{"compound": "the reactant complex of the gas-phase ligand exchange AlH(CH3)2 + SiH(CH3)3 → AlH2(CH3) + Si(CH3)4", "system": "singlet", "method": "ωB97X-D3(BJ)", "distance between the Si and C atoms that become bonded in the reaction [angstrom]": 3.96, "Si–C Mayer BO (bond made in the reaction)": 0.00}